BaGa2Se2Te2 (Cccm) / WC / theoretical E_gap 0.9 eV
BaCdZn2 (R3m) / PBEsol / lowest ω_opt(Γ) (< 0 if imaginary) 62.09 1/cm
HNaSe (P4mm) / r2SCAN+D3(BJ) / formation energy -0.6 eV per atom; vs lab value: HNaSe (II, R-3m): formation enthalpy -27.8 kcal/mol
AgCu6Ni (Pmm2), +2% biaxial (010) strain at constant perpendicular cell length / MACE-MPA-0 (machine-learned potential) / total energy per atom referenced to zero strain 9.024 meV/atom / average of the two in-plane principal stresses (tension taken as positive) 5.346 GPa
C2F2O4Xe (C2/m), -3% (100) biaxial strain / rVV10 / distance from Xe to its farthest first-shell neighbor 2.057 Å / relative change in the (100) interplanar spacing 3.514 %
Al3Pd7 (C2/m) / vdW-DF3-opt2 / density of electronic states g(E) within roughly 0.2 eV on either side of the Fermi level 0.301 states/eV per atom
BaMoAsO6 (P-31c) / OFR2 / total magnetic moment per atom 0.1 Bohr magnetons per atom
AlFe2 (P-3m1) / LDA+SOC / density of electronic states g(E) within roughly 0.2 eV on either side of the Fermi level 0.670 states/eV per atom / max. atomic spin moment m_s 2.065 μ_B / magnitude of the largest atomic orbital magnetic moment 0.044 μ_B
CuO3Si (Pmma), -1.6% (001) biaxial strain / AM05+SOC (remark: not the ground state) / total magnetic moment per atom 0.2 Bohr magnetons per atom
LaIrCoO6 (P312), at 8 GPa / HSE06 / max. atomic spin moment m_s 1.519 μ_B
MoNi4 (I4/m) / LDA / density of electronic states g(E) within roughly 0.2 eV on either side of the Fermi level 0.986 states/eV per atom
CaO3Se (P2_1/c), +1.5% biaxial (010) strain at constant perpendicular cell length / PBEsol / electron band mass 1.22 m_0